DFT results

Formula	Symmetry	Functional	Remark	Highest phonon wavenumber at q = 0 (without LO–TO splitting) [cm⁻¹]
MnPdNi₂	P4/mmm, #123	HISS	without LO-TO splitting	235